DFT (r2SCAN) run on Cs2Li2MgCrTe4 in C2/m, #12 finished: ΔHf = -1.1 eV per atom
hybrid DFT (HSE06) run on CsBiO2 in C2/c, #15 finished: ΔHf = -1.3 eV per atom
DFT (r2SCAN) run on MnFe6ZnC in I-4m2, #119 finished: site magnetic moment (max.) = 3.52 μ_B, saturation magnetic polarisation Js = 2.04 T, magnitude of the spin polarisation of the Fermi-level density of states = 16 %, energy by which FM order is favored over the best competing order = 45 meV per magnetic atom
DFT (r2SCAN) run on Cd2(CN2)Cl2 in C2/m, #12 finished: V/N = 17 Å^3/atom